DFT results

gas-phase dissociative ionization e⁻ + BMe(OMe)2 → BMe(OMe)⁺ + OCH3 + 2 e⁻ / ωB97M-V//ωB97X-D3(BJ) (remark: not checked against measurements) / thermochemical threshold at 0 K 11.33 eV
the gas-phase ion-pair formation e⁻ + InHMe → InMe⁺ + H⁻ + e⁻ / B2GP-PLYP-D3(BJ)//ωB97X-D3(BJ) (remark: not checked against measurements) / thermochemical threshold at 0 K 8.06 eV
electron-attachment-induced cleavage of vapor-phase GeH2(CF3) into neutral GeH(CF3) and the atomic hydrogen anion / r2SCAN-D4//ωB97X-D3(BJ) (remark: not checked against measurements) / thermochemical threshold at 0 K 1.79 eV
e + SiF(NH2) → NH2 + SiF+ + 2e (dissociative ionization, gas phase) / B2GP-PLYP-D3(BJ)//ωB97X-D3(BJ) (remark: not checked against measurements) / thermochemical threshold at 0 K 11.91 eV
dissociative electron attachment to gas-phase CHF2CH2 forming CH2⁻ and CHF2, parent molecule: 2,2-difluoroethyl radical / ωB97M-V//ωB97X-D3(BJ) (remark: not checked against measurements) / thermochemical threshold at 0 K 3.76 eV
Br-loss channel forming WO2⁻ in DEA to gaseous WO2Br / ωB97M-V//ωB97X-D3(BJ) (remark: not checked against measurements; includes a large, rough spin-orbit shift) / thermochemical threshold at 0 K 1.94 eV
e + SnF2(OH) → OH + SnF2+ + 2e (dissociative ionization, gas phase) / ωB97M-V//ωB97X-D3(BJ) (remark: not checked against measurements) / thermochemical threshold at 0 K 12.62 eV
gas-phase dissociative electron attachment e⁻ + SiMe3(Me-amd) → SiMe3 + Me-amd⁻, Me-amd: N,N'-dimethylacetamidinato / B2GP-PLYP-D3(BJ)//ωB97X-D3(BJ) (remark: not checked against measurements) / thermochemical threshold at 0 K 2.41 eV
the gas-phase dissociative ionization e⁻ + Nb(NMe2)2 → Nb(NMe2) + NMe2⁺ + 2 e⁻ / B2GP-PLYP-D3(BJ)//ωB97X-D3(BJ) (remark: not checked against measurements; a ground state's spin is unsure; the ion is taken intact, though it has a lower isomer) / thermochemical threshold at 0 K 12.51 eV
electron-impact cracking of HfCl4(AsH3) gas to HfCl3(AsH3)⁺ + Cl + 2e⁻ / PBE0-D3(BJ)//ωB97X-D3(BJ) (remark: not checked against measurements) / thermochemical threshold at 0 K 11.18 eV
gas-phase dissociative electron attachment e⁻ + AlMe2(SiMe3) → AlMe(SiMe3) + CH3⁻ / ωB97M-V//ωB97X-D3(BJ) (remark: not checked against measurements) / thermochemical threshold at 0 K 3.45 eV
gas-phase dissociative electron attachment e⁻ + GeCl2(NMe3) → GeCl2⁻ + NMe3 / r2SCAN-D4//ωB97X-D3(BJ) (remark: not checked against measurements) / thermochemical threshold at 0 K -0.35 eV